compound  space group  system  method  remark  a_iso(¹⁷O) [MHz]  ¹⁷O dipolar hyperfine coupling T (A∥ = a_iso + 2T) [MHz]  ¹⁷O quadrupolar coupling constant C_Q [MHz]  site spin magnetisation (Voronoi-cell integration) [electrons]
m-HfO2  -  Si(Hf)–W(Hf) center, charge -2, spin 1, about C1 symmetry, nucleus: O with 1 Si at 1.67 Å and 2 Hf at 2.11 to 2.19 Å, 4.43 Å from the atom with the most spin  DD-PBE0 on HSE06 geometries  may be spin-contaminated  31.6  4.41  -3.28  -0.053
θ-Al2O3  C2/m, monoclinic  Mg(Al)–Si(Al) center, charge +1, spin 1/2, on the Al site with 4 O at a mean 1.77 Å and the Al site with 6 O at a mean 1.93 Å, about C1 symmetry, nucleus: O with 3 Al at 1.77 to 1.90 Å, 3.09 Å from the atom with the most spin  DD-PBE0 on HSE06 geometries  HSE06, which gave the structure, may spread the hole too far  -2.98  -3.07  2.76  0.015